First-principles data

formula  system  theory  remark  result
gas-phase ligand exchange Ni(CH2CHCH2)Cp + AlCl3 → NiCpCl + Al(CH2CHCH2)Cl2  -  r2SCAN-D4//ωB97X-D3(BJ)  not checked against measurements; spin-contaminated  singlet TS enthalpy at 298 K with respect to the isolated reactants (step 1 of 2) -28.2 kJ mol⁻¹
gas-phase formation of BBr₂Cl and AlBrCl₂ from BBr₃ and AlCl₃ via ligand exchange  -  CCSD(T)//ωB97X-D3(BJ)  not checked against measurements; its basis overbinds saddles with such heavy atoms, so the barrier is probably too low  singlet TS enthalpy at 298 K with respect to the isolated reactants (step 2 of 2) -24.5 kJ mol⁻¹
gas-phase formation of MoClF₅ and AlCl₂F from MoF₆ and AlCl₃ via ligand exchange  -  CCSD(T)//ωB97X-D3(BJ) (ωB97X-V for some structures)  not checked against measurements; its basis overbinds saddles with such heavy atoms, so the barrier is probably too low  singlet TS enthalpy at 298 K with respect to the isolated reactants (step 1 of 2) -26.7 kJ mol⁻¹
the gas-phase oxidative addition WCp2 + SiH4 → WH(SiH3)Cp2  -  PW6B95-D3(BJ)//ωB97X-D3(BJ)  the same calculation in ωB97M-V missed its lab check on activation energies; part of the path wasn't followed, so the barrier may be higher; strong spin-orbit coupling is left out  transition-state enthalpy at 298 K (relative to the separated reactants, triplet path) 28.9 kJ/mol
the gas-phase ligand exchange Cu(P(CH3)3)(acac) + AlH3 → CuH(P(CH3)3) + AlH2(acac)  acac: acetylacetonate  r2SCAN-D4//ωB97X-D3(BJ)  not checked against measurements  singlet TS enthalpy at 298 K with respect to the isolated reactants (step 2 of 2) -167.8 kJ mol⁻¹
gas-phase ligand exchange Rh(acac)(cod) + Zn(C2H5)2 → Rh(C2H5)(cod) + Zn(C2H5)(acac)  acac: acetylacetonate, cod: 1,5-cyclooctadiene  r2SCAN-D4//ωB97X-D3(BJ)  not checked against measurements; the saddle lies below the separated products; part of the path wasn't followed, so the barrier may be higher  H(TS) − ΣH(isolated reactants) at 298 K for the singlet path 6.2 kJ mol⁻¹
gas-phase ligand exchange MoCp(CO)2(NO) + AlH3 → MoH(CO)2(NO) + AlH2Cp  -  PBE0-D3(BJ)//ωB97X-D3(BJ)  not checked against measurements; one step's saddle wasn't found in DFT  singlet TS enthalpy at 298 K with respect to the isolated reactants (step 1 of 2) 21.7 kJ mol⁻¹
gas-phase reaction SiCl3(CH2CH2CH3) + Si(NH2)4 → Si(NH2)3(NHSiCl2(CH2CH2CH3)) + HCl  second reactant: a molecular model of an amino group; surface modeled: silicon nitride  PBE0-D3(BJ)//ωB97X-D3(BJ)  not checked against measurements  singlet TS enthalpy at 298 K with respect to the isolated reactants (step 2 of 2) -18.1 kJ mol⁻¹
gas-phase silylation Ir(acac)(cod) + SiH4 → Ir(SiH3)(cod) + Hacac  Hacac: acetylacetone (enol), acac: acetylacetonate, cod: 1,5-cyclooctadiene  PW6B95-D3(BJ)//ωB97X-D3(BJ)  not checked against measurements  singlet TS enthalpy at 298 K with respect to the isolated reactants (step 1 of 2) 14.8 kJ mol⁻¹
gas-phase reaction Ru(C2H5)Cp(CO)2 + HOSiH2OSiH2OH → Ru(OSiH2OSiH2OH)Cp(CO)2 + C2H6  second reactant: a molecular model of a pair of neighbouring silanols; surface modeled: silica  ωB97M-V//ωB97X-D3(BJ)  not checked against measurements; a proton relay through the neighboring OH wasn't searched, and can be far lower; a lower saddle may exist  singlet TS enthalpy at 298 K with respect to the isolated reactants (step 1 of 2) 110.1 kJ mol⁻¹
gas-phase formation of SiHBr₃ and AlH₂Br from SiBr₄ and AlH₃ via ligand exchange  -  PBE0-D3(BJ)//ωB97X-D3(BJ)  not checked against measurements  singlet TS enthalpy at 298 K with respect to the isolated reactants (step 2 of 2) -10.9 kJ mol⁻¹
gas-phase protolysis Pt(CH3)3Cp + HCl → Pt(CH3)2CpCl + CH4  -  r2SCAN-D4//ωB97X-D3(BJ)  the same calculation in ωB97M-V missed its lab check on activation energies  singlet TS enthalpy at 298 K with respect to the isolated reactants (step 2 of 2) 110.9 kJ mol⁻¹
oxidative addition Ni(PF₃)₃(g) + HI(g) → NiHI(PF₃)₃(g)  -  PW6B95-D3(BJ)//ωB97X-D3(BJ)  the same calculation in ωB97M-V missed its lab check on activation energies  singlet TS enthalpy at 298 K with respect to the isolated reactants (step 2 of 2) -54.9 kJ mol⁻¹
the gas-phase ligand exchange RhCl(CO)2 + AlH3 → RhH(CO)2 + AlH2Cl  -  PBE0-D3(BJ)//ωB97X-D3(BJ)  not checked against measurements  singlet TS enthalpy at 298 K with respect to the isolated reactants (step 2 of 2) -206.3 kJ mol⁻¹
protonolysis reaction NbI₅(g) + N₂H₄(g) → Nb(NH₂NH)I₄(g) + HI(g)  -  r2SCAN-D4//ωB97X-D3(BJ)  the same calculation in ωB97M-V missed its lab check on activation energies  singlet TS enthalpy at 298 K with respect to the isolated reactants (step 1 of 2) -55.4 kJ mol⁻¹
the gas-phase oxygen transfer Co(CO)2(NO) + N2O → CoO(CO)2(NO) + N2  -  ωB97M-V//ωB97X-D3(BJ)  this method missed its lab check on activation energies; spin-contaminated; a lower saddle may exist; one step's saddle wasn't found in DFT  relative enthalpy of the triplet transition state for step 1 of 2 at 298 K (separated reactants = 0) 102.8 kJ mol⁻¹